Computed values

monoclinic SnGeSi2O8 (#5); DFT (PBEsol); mass per unit volume 3.385 g/cm3; average distance from each atom to its closest neighbor 1.668 angstrom; a 7.137 angstrom; cell parameter along the b axis 7.121 angstrom; c 7.249 angstrom; conventional-cell β 90.00 deg
rhombohedral SnZn2SiO6 (#146); DFT (PBEsol); mass per unit volume 6.284 g/cm3; average distance from each atom to its closest neighbor 1.867 angstrom; a 5.076 angstrom; c 13.27 angstrom; avg. distance from Sn to its 6 NNs 2.077 angstrom; avg. distance from Si to its 6 NNs 1.814 angstrom
monoclinic AlGa2As3 (#9); r2SCAN meta-GGA; mass per unit volume 4.749 g/cm3; average distance from each atom to its closest neighbor 2.452 angstrom; a 11.99 angstrom; cell parameter along the b axis 6.925 angstrom; c 7.708 angstrom; conventional-cell β 121.2 deg
triclinic TiZr2HfO8 (#2); DFT (PBEsol); mass per unit volume 6.173 g/cm3; average distance from each atom to its closest neighbor 2.011 angstrom; a 4.792 angstrom; cell parameter along the b axis 5.715 angstrom; c 5.717 angstrom; avg. distance from Ti to its 6 NNs 1.981 angstrom
cubic W2RbO6 (#227); DFT (PBE); mass per unit volume 6.462 g/cm3; average distance from each atom to its closest neighbor 2.093 angstrom; a 10.41 angstrom; avg. distance from Rb to its 6 NNs 3.275 angstrom
Y2Sc2AlInN6 (C2); DFT (PBE); mass per unit volume 5.477 g/cm3; average distance from each atom to its closest neighbor 2.192 angstrom; a 5.697 angstrom; cell parameter along the b axis 9.803 angstrom; c 5.694 angstrom; conventional-cell β 109.8 deg
cubic ordered CdTe0.25S0.75 (#215); DFT (PBEsol); mass per unit volume 5.182 g/cm3; average distance from each atom to its closest neighbor 2.576 angstrom; a 5.998 angstrom; avg. distance from Te to its 4 NNs 2.746 angstrom; avg. distance from S to its 4 NNs 2.551 angstrom
cubic Zn8Au5Ag3 (#221); DFT (PBE); mass per unit volume 11.78 g/cm3; average distance from each atom to its closest neighbor 2.751 angstrom; a 6.367 angstrom; avg. distance from Ag to its 8 NNs 2.761 angstrom; avg. distance from Au to its 8 NNs 2.755 angstrom
CoIr (P4/mmm); DFT (PBEsol); mass per unit volume 17.15 g/cm3; average distance from each atom to its closest neighbor 2.564 angstrom; avg. distance from Ir to its 12 NNs 2.582 angstrom; avg. distance from Co to its 12 NNs 2.582 angstrom
CsRb3H4 (Pm-3m); DFT (PBEsol); mass per unit volume 2.982 g/cm3; average distance from each atom to its closest neighbor 3.014 angstrom; a 6.028 angstrom; avg. distance from Rb to its 6 NNs 3.014 angstrom; avg. distance from Cs to its 6 NNs 3.014 angstrom
monoclinic TiHf2SiO8 (#6); DFT (PBEsol); mass per unit volume 7.181 g/cm3; average distance from each atom to its closest neighbor 1.825 angstrom; a 5.384 angstrom; cell parameter along the b axis 3.575 angstrom; c 6.866 angstrom; conventional-cell β 101.0 deg
cubic B4P3N (#221); DFT (PBE); mass per unit volume 3.419 g/cm3; average distance from each atom to its closest neighbor 2.089 angstrom; a 4.178 angstrom; avg. distance from P to its 6 NNs 2.089 angstrom; avg. distance from N to its 6 NNs 2.089 angstrom
Hf2CN (C2/m); DFT-LDA; mass per unit volume 13.74 g/cm3; average distance from each atom to its closest neighbor 2.235 angstrom; a 12.05 angstrom; cell parameter along the b axis 3.158 angstrom; c 7.661 angstrom; conventional-cell β 107.6 deg
Al3GaTe2SeS (P3m1); PBE+D3(BJ); mass per unit volume 4.051 g/cm3; average distance from each atom to its closest neighbor 2.506 angstrom; a 3.862 angstrom; c 16.40 angstrom; avg. distance from Ga to its 4 NNs 2.587 angstrom; avg. distance from Al to its 4 NNs 2.511 angstrom
monoclinic Ga2InAlSb4 (#6); DFT (PBE); mass per unit volume 5.042 g/cm3; average distance from each atom to its closest neighbor 2.714 angstrom; a 6.314 angstrom; cell parameter along the b axis 4.470 angstrom; c 8.966 angstrom; conventional-cell β 90.03 deg
GeTi2SnO8 (R3m); DFT (PBEsol); mass per unit volume 2.346 g/cm3; average distance from each atom to its closest neighbor 1.775 angstrom; a 5.911 angstrom; c 29.12 angstrom; avg. distance from Ti to its 4 NNs 1.800 angstrom; avg. distance from Sn to its 4 NNs 1.913 angstrom